## interstitial Ag near the interface of amorphous Al2O3 on amorphous InGaZn4O7, 0.1 Å into the amorphous InGaZn4O7 from interface 1, bonded to 4 O at charge +3, bonded to 4 O + 1 Zn at charge +1
HSE06 results
remark: one site in one model; the glass itself may hold the carrier; includes a wider rearrangement of the stack; the defect moves or rebonds away from this site; not converged with the cell's size; its depth differs with its charge
transition level above valence band of amorphous InGaZn4O7 (+2/+1): 0.91 eV
transition level below conduction band of amorphous InGaZn4O7 (+2/+1): 1.56 eV
transition level above valence band of amorphous Al2O3 (+2/+1): 0.76 eV
transition level below conduction band of amorphous Al2O3 (+2/+1): 4.68 eV

## near-interfacial C_i defect in an a-HfO2/a-InGaZn4O7 stack, 4.5 Å into the amorphous InGaZn4O7 from interface 2, bonded to 3 O at charge +4, bonded to 1 Ga + 2 O at charge +2
HSE06 results
remark: one site in one model; the glass itself may hold the carrier; not converged with the cell's size; this method missed its lab check
transition level above valence band of amorphous InGaZn4O7 (+4/+2): 2.29 eV
transition level below conduction band of amorphous InGaZn4O7 (+4/+2): 0.19 eV
transition level above valence band of amorphous HfO2 (+4/+2): 2.32 eV
transition level below conduction band of amorphous HfO2 (+4/+2): 3.24 eV